Crystal; Case; Functional; Remark; Result
a free-standing (11-20) film of 6 cation layers cut from α (corundum, R-3c) Al2O3; indexed on a 4.8 × 4.8 × 13.0 Å cell, at -2% biaxial strain, bare; r2SCAN+rVV10; not checked against measurements; "layer-averaged bond length for cation layer 1 (layer 1 outermost, both faces averaged) 1.832 angstrom; layer-averaged bond length for cation layer 2 (layer 1 outermost, both faces averaged) 1.872 angstrom; layer-averaged bond length for cation layer 3 (layer 1 outermost, both faces averaged) 1.880 angstrom"
normal As-As bond close to the interface between Al2O3 and the As-terminated In0.5Ga0.5As(001) surface; 1.2 Å into the In0.5Ga0.5As from interface 2, the lower As-terminated (001) face of In0.5Ga0.5As against Al2O3, total charge 0, reaction: As-As + H2 → As-H + H-As; HISS; "one path at one site in one model; a higher saddle may be missing; more than one step, with one saddle converged; not checked against measurements"; relative energy of the transition state (zero: separated neutral site and H2 gas molecule) 0.87 eV
bare Mo(110) versus amorphous HfO2 with 6.7 OH per nm²; "initial uptake of MoO2Cl2 after the inhibitor (dimethylamino)trimethylsilane (100 Pa; a layer with a one-molecule gap in each cell wherever it stays), precursor at 10 Pa"; transition-state theory on rev-vdW-DF2//r2SCAN+rVV10 (no better than guessing on published processes); "this method missed its lab check on sticking probabilities; first steps on ideal surfaces, not a film's selectivity; one patch of a glass that a learned potential made; this approach missed its lab check on selectivity; uptake on Mo(110) may be too high"; log10(R_Mo(110)/R_HfO2) for uptake at 250 °C 0.6
dissociative electron attachment to gas-phase V(SH) giving V⁻ + SH; -; r2SCAN-D4//ωB97X-D3(BJ); not checked against measurements; thermodynamic energy threshold E_thr at 0 K 2.91 eV